| Crystal | Space group | Case | Functional | Remark | Result |
|---|---|---|---|---|---|
| spinel Co₃O₄ | - | - | HSE03 | - | net spin moment 0.00 Bohr magnetons per atom |
| BaSrTa2O6 | P4/mmm | +1.6% uniaxial strain along [100] | rSCAN | doubtful: the k-mesh, or the interpolation on it, may be too coarse | electronic density of states at the Fermi level N(E_F) 0.236 states/eV per atom |
| trigonal lanthanum scandium oxide (LaScO₃) | P3m1, no. 156 | at the lattice parameters of LaYO₃ | DFT (PBEsol) | without LO-TO splitting | highest Γ-point phonon frequency 580 cm-1 |
| hexagonal gold copper vanadium telluride (AuCuV₂Te₄) | P-6m2, no. 187 | - | AM05 | - | calculated band-gap energy 0.00 eV |
| tetragonal magnesium zinc oxide (Mg₂ZnO₃) | I4/mmm, no. 139 | uniaxially strained by +1.6% along [100], zero transverse strain | rigid-ion Morse (force field) | - | strain energy per atom 2.282 meV per atom; σ (uniaxial, tension positive) 4.779 GPa |
| rhombohedral In₅Sb₄Bi | R3m, no. 160 | +1.5% axial strain in the [0001] direction | DFT (PBEsol) | - | strain energy per atom 1.536 meV per atom; σ (uniaxial, tension positive) 0.912 GPa |
| rutile HfO₂ | P4₂/mnm, no. 136 | - | DFT (PBEsol) | - | energy difference ΔE with respect to the fluorite structure -19.10 meV per atom |
| rhombohedral Be₃PbS₂Se₂ | R3m, no. 160 | - | PET-OMat-S (machine-learned potential) | - | C11 106.1 GPa; C12 36.93 GPa; C13 28.08 GPa; C33 105.1 GPa; C44 -64.36 GPa |